DFT results

HSE06, on the structure from r2SCAN+U run on Mg2MnF6 (space group P-31m) finished: clamped-ion dielectric permittivity ε(∞) = 2.05
HSE06 hybrid DFT run on ordered Cd₀.₇₅Zn₀.₂₅Se (space group P4̄3m) finished: calculated band gap = 1.65 eV
r2SCAN+U, with HSE06's ε∞ run on CuV2O6 (space group P-1) finished: static dielectric constant κ = 11.6
r2SCAN meta-GGA run on CrPt₅(111) surface (space group Cmmm) finished: γ_surf = 2.05 J/m²
r2SCAN+rVV10 run on Ag2HgSnSe4 (space group Pmn21) finished: crystal density = 6.40 g cm⁻³, E_compound − E_competing phases = 14 meV atom⁻¹, E_coh per atom = 2.93 eV atom⁻¹, D(EF) = 0.00 per eV per atom [observed: density = 6.523 g/cm³ (orthorhombic, calculated from X-ray data)]
DD-r2SCANH with spin-orbit coupling run on MgGeTeO₆ (space group P3̄1c) finished: calculated band gap = 6.30 eV
r2SCAN meta-GGA run on BaCuInF₇ (space group C2/c) finished: formation energy from the elements = -2.97 eV atom⁻¹
a symmetry test for piezoelectricity run on BaSb₂O(BO₃)₂ (space group Pnma) finished: (e31,f²/ε)_max = 0.0 GPa, piezoelectric d coefficient for hydrostatic loading = 0.0 pC/N, maximum shear piezoelectric coefficient = 0.0 pC/N, maximum thickness-shear mode (TSM) coupling k² = 0.0 %
r2SCAN meta-GGA run on W₃TeO₁₂ (space group P1) finished: phonon thermal conductivity κph in the direction where it is highest, from the Boltzmann equation with r2SCAN at room temperature = 12.21 W/(m·K)
r2SCANh run on dirubidium tungstate (space group Pnma) finished: clamped-ion dielectric permittivity ε(∞) = 2.48, min. optical phonon freq. (Γ point) = -46 cm⁻¹, highest Γ-point phonon frequency including LO–TO splitting = 963 cm⁻¹
r2SCAN meta-GGA run on CuAlGeS₄ (space group I4̄) finished: volume per atom = 20.4 Å3/atom
r2SCAN meta-GGA run on NdMgCu₄ (space group F4̄3m) finished: compression modulus = 95 GPa
r2SCAN meta-GGA run on Mn6Co5Ge (space group P3m1) finished: formation energy from the elements = -0.18 eV atom⁻¹
Boltzmann equation in r2SCAN+D4 run on PtSeS (space group P3m1) finished: fraction of the phonon thermal conductivity carried by interband tunneling at room temperature (r2SCAN BTE) = 0.09 %, average κL at room temperature (BTE, r2SCAN) = 58.35 W/(m·K), mode-averaged phonon linewidth normalized by frequency at room temperature in r2SCAN with van der Waals corrections = 0.3 %, worst-direction phonon thermal conductivity kph at room temperature (Boltzmann transport, r2SCAN) = 3.47 W/(m·K), ratio of the largest to the smallest principal lattice thermal conductivity at room temperature in r2SCAN with van der Waals interactions = 24.7
r2SCAN meta-GGA run on spinel cadmium aluminum sulfide(210) surface (space group Fd3̄m) finished: γ_surf = 0.68 J/m²
a fit to the RPA's screening (on r2SCAN's bands) run on La3GaO6 (space group Cmc21) finished: range-separation parameter = 1.39 Å⁻¹
strained cells' stresses (r2SCAN+rVV10) run on Y3CuSnSe7 (space group P63) finished: longitudinal modulus used as AMSET input = 91 GPa
r2SCAN+U run on Cu₃MgV₄O₁₄ (space group P1) finished: average linear thermal expansivity at room temperature from a full QHA calculation with r2SCAN+U = -1.2 10⁻⁶/K, absolute ratio of negative- to positive-Grüneisen mode contributions to thermal expansion at room temperature, calculated with r²SCAN+U = 133 %
Boltzmann equation in r2SCAN run on Sc₃AgO (space group I4/mcm) finished: off-diagonal share of κ_lat at room temperature with the r2SCAN meta-GGA = 6.34 %, mean phonon Γ/ω (r2SCAN, 300 K) = 2.3 %
DFT-LDA run on InSb₂Te (space group P3̄m1) finished: magnetic moment = 0.00 Bohr magnetons per atom
r2SCAN meta-GGA run on wurtsalt ZnZrN₂ finished: compression modulus = 193 GPa
r2SCAN meta-GGA run on Sr3Nb5O15 (space group P4/mbm) finished: volume per atom = 13.3 Å3/atom
r2SCAN+rVV10 run on BaBi₂O₄ (space group C2/m) finished: formation energy from the elements = -1.88 eV atom⁻¹
strained cells' levels (r2SCAN, without spin-orbit coupling) run on kesterite Cu₂BeSnS₄, temperature: 600, bands: hse06, carriers: holes, doping: 19 finished: deformation potential constant for holes = 1.2 eV